Experiment gives Cu2S4SiZn (Pmn21) a density of 3.97 g/cm³ (orthorhombic wurtz-stannite, calculated from X-ray cell). When wurtz-stannite Cu₂S₄SiZn is calculated with r2SCAN meta-GGA, the D_calc is 4.04 g/cm^3, the energy above the lowest-energy combination of other phases is -15 meV atom⁻¹ and the cohesion energy is 3.90 eV per atom.